We ran r2SCAN+rVV10//rev-vdW-DF2 on TiCpCl3 adsorbed on Si/Ti-terminated C54-TiSi2(131) (axes a < b < c) (remark: the same calculation in rev-vdW-DF2 missed its lab check; some starts fell apart, so it may be short-lived) and found that its ΔE$_{ads}$ (negative for stable adsorption) is -2.91 eV and its reaction energy to form it from solid titanium and gaseous CH$_{4}$, HCl and H$_{2}$ is -1.34 eV.
We ran DD-PBE0 on HSE06 geometries on C on B's site next to O on N's site in BN in F-43m (charge -1, spin 1/2, about Cs symmetry, nucleus: B with 1 O at 1.52 Å, 2 N at 1.57 Å and 1 C at 1.58 Å, 1.58 Å from the atom with the most spin) and found that its isotropic ¹¹B hyperfine coupling constant is -13.9 MHz, its ¹¹B anisotropic hyperfine constant b (A∥ = a + 2b) is -1.50 MHz, its boron-11 quadrupole coupling constant (QCC) is -1.66 MHz and its N↑ − N↓ in the atom's Voronoi cell is -0.004 electrons.
When the Y$_{\mathrm{Hf}}$–H$_{\mathrm{i}}$ complex in ferroelectric orthorhombic HfO$_{2}$ (charge -2, C1 symmetry, local vibrational mode: the highest of 3) is calculated with RPBE at r2SCAN's lattice, the harmonic wavenumber for a supercell of 96 lattice sites with single-k-point sampling is 1496 cm^-1.
When F migration along the Σ9 (114)[1$\bar{1}$0] symmetric tilt GB of bcc Mo is calculated with r²SCAN (remark: this method missed its lab check), the Q along [1$\bar{1}$0] (formation + migration) is 0.80 eV, the Q along [22$\bar{1}$] (formation + migration) is 2.98 eV, the activation energy in the easiest direction minus the bulk value is 0.23 eV and the difference between grain-boundary and bulk activation energies plus segregation energy (lowest-barrier direction) is -2.55 eV.
When bulk BP (F-43m) in which Si substitutes for 3.12% of the B (N_Si = 1.3×10²¹ cm⁻³) (periodically repeated neutral dopants, lattice constants fixed at the undoped r2SCAN values, no SOC) is calculated with TASK on r2SCAN geometries (remark: not checked against measurements), the free-electron density normalized to the dopant density (n/N$_{dop}$) is 1.
We ran HSE on an Ir$_{\mathrm{Ti}}$ center in rutile TiO$_{2}$ (charge 0, spin 1/2, about C2h symmetry, nucleus: O with 3 Ti at 1.95 to 1.98 Å, 4.08 Å from the atom with the most spin, mean of 4 alike) and found that its isotropic hyperfine parameter a for ¹⁷O is -0.40 MHz, its ¹⁷O anisotropic hfi parameter (A∥ − a)/2 is -0.43 MHz, its nuclear quadrupole coupling constant of ¹⁷O is 1.70 MHz, its η$_{Q}$ is 0.87, its N↑ − N↓ in the atom's Voronoi cell is 0.002 electrons and its N$_{p}$↑ − N$_{p}$↓ in the atom's PAW sphere is 0.002 electrons.
We ran r2SCAN ΔSCF on an O atom (of a hydroxyl; neighbours In at 2.13 Å (which has 6 O), In at 2.16 Å (6 O); H at 0.992 Å; 0.99 Å from the defect) at interstitial H (charge +1; as a hydroxyl; nearest metals In at 2.6 Å, In at 2.7 Å, In at 3.0 Å, In at 3.1 Å and In at 3.1 Å) in amorphous In-Zn-O with In:Zn = 2:1 (remark: a learned potential made the glass; includes a lasting rearrangement of the glass; without the cell's charged background, about 0.2 eV higher per unit of positive charge) and found that its O 1s BE shift vs. mean O BE of the defect-free film is 0.88 eV.
We ran harmonic transition-state theory on r2SCAN+rVV10//rev-vdW-DF2 on the surface reaction CF$_{2}$C(OH)CHC(CF$_{3}$)OH* → CF$_{3}$C(O)CHC(CF$_{2}$)OH* + H* over η2-CuAl(001) (Al/Cu termination, b < c < a setting) (remark: the same calculation in rev-vdW-DF2 missed its lab check on barriers) and found that its log10 of the forward rate constant in s⁻¹ at 200 °C is 7.3, its log10 of the forward rate constant in s⁻¹ at 300 °C is 8.3, its log10 of the forward rate constant in s⁻¹ at 400 °C is 9.1, its 300 °C reverse rate constant per site at unit coverages, log10(k/s⁻¹) is 2.8 and its log10 of the reaction probability per incident gas molecule at 300 °C is 0.0.
When NH$_{3}$* + Cl* → NH$_{2}$* + HCl* on Al/Cu-terminated θ-CuAl$_{2}$(101) is calculated with r2SCAN+rVV10//rev-vdW-DF2 (remark: the same calculation in rev-vdW-DF2 missed its lab check), the E$_{a}$ relative to separately adsorbed reactants is 1.58 eV.
When the second transition state in the aqueous cleavage of the Ge-Ge bond of Ge(OGeH3)(GeH3)2-GeH3 (a cluster model of germanium under its native oxide) by water (3 further explicit waters, in pure water, associative path; at this point: Ge-Ge breaks) is calculated with ωB97M-V/SMD//B3LYP-D4, the Wiberg bond index of the Ge–Ge bond to the leaving group is 0.19, the IAO partial charge of the central Ge is 0.82 e and the IAO-derived partial atomic charge on the Ge being displaced is -0.34 e.
When the reaction O$_{2}$* → 2 O* on Rh(211) precovered with 1.7 MeCp per nm² (in-plane cell area 1.78 nm²) is calculated with RPBE//rev-vdW-DF2 (remark: the layer has a lower arrangement that the search missed; counts from the reactant's rearranged layer; the top may be too high, as its layer is in a higher form than the reactant's), the reverse activation energy relative to the separately adsorbed products is 2.40 eV.
When a Sr$_{\mathrm{Al}}$ center in YAl$_{3}$N$_{4}$ in #8 (ordered alloy, lattice site 2a, coordination shell N ×4 at avg. 1.96 Å, best-case growth for forming this defect, Δμ(Sr) = -0.75 eV, Δμ(Al) = -2.23 eV w.r.t. the pure elements) is calculated with r2SCAN with HSE06 band edges + a polaron self-interaction correction (remark: a lower state may be missing; the host itself is unstable; the chemical potentials are unsure; not converged with the cell's size; not checked against measurements), the formation energy in the 0 charge state with the Fermi level at the valence band maximum is 1.84 eV.
We ran r2SCAN on HSE06 geometries on Se on O's site in beta-Ga2O3 in C2/m (charge +3, spin 1/2, on the O site with 3 Ga at a mean 1.91 Å, about C1 symmetry, nucleus: Ga with 4 O at 1.81 to 1.89 Å, 3.1 Å from the atom with the most spin) (remark: this charge is never the stable one; the isotropic part lacks core polarization; in a test radical the isotropic part was over 25% off the all-electron value) and found that its ⁶⁹Ga isotropic hyperfine coupling is -25.1 MHz and its ⁶⁹Ga anisotropic hyperfine parameter b (A∥ = a + 2b) is 0.39 MHz.
When a bilayer of GaSe-type Ga2SSe (S-Ga-Ga-Se from the bottom) on GaS sliding from AbbA BaaB to AbbA CbbC stacking (stacking sequence read from the bottom up, capital letters denote anions, lattice-matched by strain) is calculated with LDA (remark: not checked against measurements), the cell parameter a is 3.574 Å, the change in the electrostatic potential step (top vacuum minus bottom vacuum) is -0.3 mV, the switchable 2D polarisation (half the magnitude of the change in vertical dipole per unit area) is 0.001 pC/m, the sliding barrier per unit cell out of AbbA BaaB stacking is 14.21 meV per unit cell, the sliding barrier per area (out of AbbA BaaB stacking) is 1.284 meV/Å² and the E$_{b}$,slide out of AbbA CbbC stacking is 13.28 meV per unit cell.
We ran HSE06 on r2SCAN geometries on interstitial hydrogen at the 30° Shockley partial with an gallium core in GaSb in #216 (Burgers vector 1/6⟨112⟩, line along ⟨110⟩, glide plane (111), core structure: glide set, with its core atoms paired along the line, one defect per 17.3 Å of line) (remark: the same calculation in r2SCAN missed its lab check in Si; includes the potential of a charged line, which depends on the cell; an electronic state is unsure) and found that its segregation energy to the dislocation with E$_{F}$ at VBM + 0.1 eV, sign chosen so that positive means attraction is 1.33 eV and its segregation energy to the dislocation with E$_{F}$ at VBM + 0.69 eV, sign chosen so that positive means attraction is 0.93 eV.
We ran r2SCAN+rVV10 on OH on Sb's site in free-standing monolayer antimonene (buckled honeycomb) (remark: such values missed their lab check) and found that its (1+/0) donor level above the valence band is -0.28 eV, its (1+/0) donor level below the conduction band is 1.78 eV, its ε(+1/0) − E$_{vac}$ is -5.35 eV, its (0/1-) acceptor level above the valence band is 1.27 eV, its (0/1-) acceptor level below the conduction band is 0.23 eV and its ε(0/-1) − E$_{vac}$ is -3.80 eV.
When an O atom (bonded to 2 Ga and 1 Zn; 3.29 Å from the defect) at an O vacancy holding one H (charge +1; as H on metal; the missing O was bonded to 3 In and 1 Ga; nearest metals In at 2.3 Å, In at 2.4 Å, Ga at 2.4 Å, In at 2.5 Å and Ga at 2.8 Å) in amorphous multicomponent oxide with In, Ga and Zn cations in a mole ratio of 2:3:1 is calculated with LAK on r2SCAN geometries (remark: such values missed their lab check; a learned potential made the glass), the ¹⁷O C_Q is 5.24 MHz.
When Nb_5/SiO$_{2}$(101) (α-cristobalite, 2.4 OSiMe3 nm⁻², 2.4 OH nm⁻²) is calculated with r2SCAN+rVV10 (remark: this method missed its lab check; reactions weren't searched for, so a lower one may exist), the energy difference E(surface bonds broken) − E(lowest intact form) is -3.35 eV.
When Br migration by the interstitial mechanism in NiSi in Pnma (at rest Br takes a site of Si and pushes that atom out, at the highest saddle for diffusion along [010], Br next to 3 Ni and 3 Si, host Ni/Si displaced off the lattice sites) is calculated with r²SCAN (remark: rough, from a coarse k-mesh), the defect relaxation volume is 29.0 Å3.
We ran HSE on near-interface O interstitial in HfSiO$_{4}$/Si(001) (0.5 Å into the Si from interface 2, the lower (001) face of Si against HfSiO4, bonded to 3 Si at charge +2, bonded to 2 Si at charge -2, Fermi level at the VBM of Si, against O2 molecules) (remark: one site in one model; not converged with the cell's size; its depth differs with its charge; not checked against measurements) and found that its ΔE$_{f}$, charge state +2 is -1.63 eV and its ΔE$_{f}$, charge state +1 is -1.40 eV.
When the Zr$_{\mathrm{Al}}$–V$_{\mathrm{Al}}$ complex in wurtzite AlN in #186 (charge +1, spin 3/2, about Cs symmetry, nucleus: N with 2 Al at 1.84 to 1.85 Å and 1 Zr at 1.96 Å, 3.27 Å from the atom with the most spin) is calculated with r2SCAN on HSE06 geometries (remark: the ground state is unsure), the N↑ − N↓ in the atom's Voronoi cell is 0.185 electrons.
We ran BEEF-vdW on rev-vdW-DF2 geometries on an ordered monolayer of the alkyne C10H18 (R-C≡CH → RCC* + ½ H2, R = octyl) on clean Ir(111) (remark: not checked against measurements; a thicker slab probably binds a little more strongly; a small difference, which magnifies errors) and found that its reaction energy per additional molecule as coverage goes from 3.93 to 4.49 nm⁻² (negative if favourable) is -1.2 eV and its reaction energy per additional molecule as coverage goes from 4.49 to 5.24 nm⁻² (negative if favourable) is -1.0 eV.
When O interstitial near the amorphous Al$_{2}$O$_{3}$/amorphous SiO$_{2}$ interface (in SiO$_{2}$ (amorphous), d = 0.7 Å from interface 2, bonded neighbours 1 Al + 1 Si and 1 Al + 1 Si in charge states +1 and -2, respectively) is calculated with HISS (remark: one site in one model; the defect moves or rebonds away from this site; the same calculation in HSE06 missed its lab check), the E$_{t}$ − E$_{v}$ (+1/0), a-Al$_{2}$O$_{3}$ is 0.98 eV.
When vacancy-assisted Be migration in Ni$_{3}$Si in #221 (substituting for Ni, as a complex with a vacant Ni site) is calculated with PBEsol on r2SCAN geometries (remark: not checked against measurements), the E$_{b}$(solute–vacancy), with E$_{b}$ > 0 for attraction is 0.03 eV.